First-principles data

Crystal, Case, Functional, Remark, Initial-state O 1s binding-energy shift (relative to its element's mean in the defect-free film) [eV], Initial-state O 1s binding-energy shift (relative to the same atom without the defect) [eV]
low-density amorphous InGaZnO4 (4.75 g/cm³), "O atom (neighbours Ga at 1.88 Å (which has 3 O), Zn at 2.08 Å (4 O), In at 2.18 Å (5 O), In at 2.48 Å (6 O); 2.57 Å from the defect) at an O vacancy holding one H (charge +1; as H on metal; the missing O was bonded to 2 Ga and 1 Zn; nearest metals Ga at 1.7 Å, Ga at 1.9 Å, Zn at 2.3 Å, Ga at 3.6 Å and In at 3.8 Å)", r2SCAN, "not checked against measurements; a learned potential made the glass; without the cell's charged background, about 0.2 eV higher per unit of positive charge; with the core hole its sign may differ", 0.78, 0.98